First-principles data

Compound  Space group  Case  Theory  Remark  Result
tetragonal (P42/nmc) ZrO2 with Si on 3.12% of the cation sites  -  stress-free, one quasi-random Zr31SiO64 cell  r2SCAN+rVV10  not checked against measurements  mean optical permittivity 5.06
ReAl₆  No. 63  Al self-interstitial, Al-Al dumbbell on the Al site, approximately along ⟨1-12⟩  r2SCAN + dilute-defect thermodynamics with r2SCAN vibrations  not checked against measurements  log10 of the equilibrium concentration per lattice site at 400 °C (stoichiometric crystal) -9.9; log10 of the equilibrium concentration per lattice site at 400 °C (0.2 at.% excess Al) -8.7; log10 of the equilibrium concentration per lattice site at 400 °C (0.2 at.% excess Re) -11.2
surface-hydroxylated hexagonal La₂O₃(0001) with a rearranged, OH-bearing structure, after replacement of 5.0 × 10¹⁴ OH/cm² with Cl  -  removal of one surface atom as LaCl3(g), in-plane supercell area: 1.20 nm2  HSE06//r2SCAN+rVV10  not checked against measurements; a rebuilt layer, which a real surface needn't reach; an upper bound  removal energy (at the easiest site found, with any ligands taken from the surface) 5.56 eV
Co  No. 194  unsupported nanowire of diameter 1.05 nm with its axis along [0001], made, 33 atoms in one repeat length  RPBE on rescaled PBEsol geometries  not checked against measurements  excess energy over the bulk crystal (0 K) 0.581 eV/atom; excess energy per nominal surface area (0 K) 2.24 J/m²